Computed values

Compound & Symmetry & System & Theory & Mean distance to the nearest neighbour [Å] & Shortest distance from O to its first shell of neighbours [Å] & Longest distance from O to its first shell of neighbours [Å] \\
\hline
Fe2S3O12 & R-3 & +2% biaxial strain in the (0001) plane, other dimensions held & PBEsol & 1.541 & 1.477 & 1.483 \\